DFT results

- ZnVMoO₄ (zinc vanadium molybdenum oxide) in #15: r2SCAN+U stiffness coefficient c46 -0.2 GPa
- MoCrGa intermetallic in #107: DFT (r2SCAN) mean interband ε″ (800–2500 nm) 30
- Zn2MnN3 in Cmc21: DFT (r2SCAN) formation energy -0.17 eV per atom
- Rb₂K₆Au₂O (rubidium potassium gold oxide) in #162: DFT (r2SCAN) real dielectric function ε_1(633 nm) -0.97, ε_2 at 633 nm 1.0